{"formula": "CsZnRuF6", "sg": "Imma, No. 74", "xc": "r²SCAN", "Zn quadrupolar coupling constant C_Q (absolute value) [MHz]": 12.3, "Zn NQR frequency ν_NQR (highest line) [MHz]": 3.68, "EFG V_zz (Ru) [×10²¹ V/m²]": -21.2, "(V_xx − V_yy)/V_zz at the Ru site": 0.18, "Ru quadrupolar coupling constant C_Q (absolute value) [MHz]": 236, "Ru NQR frequency ν_NQR (highest line) [MHz]": 70.2}